Calculated properties

Within HSE06, MoP2 (molybdenum diphosphide) (Pa-3, #205) (remark: doubtful: it includes the strain energy of another functional's geometry) is found to have an energy relative to the Cmc21 phase of 736.5 meV atom⁻¹. Within LDA, SiP (P63mc) (remark: doubtful: it includes the strain energy of another functional's geometry) is found to have an energy relative to the Cmc21 phase of 125.8 meV atom⁻¹. Within r²SCAN+D3(BJ), HBr (hydrogen bromide) (P63/mmc, #194) is found to have an energy relative to the Cmc21 phase of 446.8 meV atom⁻¹. SiSe (silicon monoselenide) (P63mc, #186) was studied in MACE-MPA-0 (machine-learned potential) (remark: doubtful: it includes the strain energy of another functional's geometry), where its energy relative to the Cmc21 phase equals 513.7 meV atom⁻¹.